Computed values

Within DFT (PBE), HfTiRu2O8 (space group P2/m, No. 10) (ε_[100] = +1.2%, uniaxial) is found to have a strain energy of 0.563 meV/atom and a uniaxial tensile stress (negative in compression) of 1.375 GPa.